First-principles data

| formula | symmetry | functional | max. abs. magnetic moment per Fe atom (within atomic spheres) [μB] | max. abs. magnetic moment per Re atom (within atomic spheres) [μB] |
|---|---|---|---|---|
| Re3FeLa5O16 | P-1, No. 2 | HSE06 | 3.44 | 0.88 |